crystal  space group  system  theory  result
Ti$_2$CO  I4$_1$/amd  (110) surface plane, 6.0 Å thin film  DFT-PBEsol  E$_{surf}$ 2.94 J/m²
Be4FeSi  F-43m  -  DFT-HSE06  computed largest energy gap near the Fermi level 1.354 eV; computed HOMO-LUMO gap 1.354 eV